DFT results

HSE06 run on In3SbS2Se4 (Cm, no. 8) finished: computed E_gap = 0.95 eV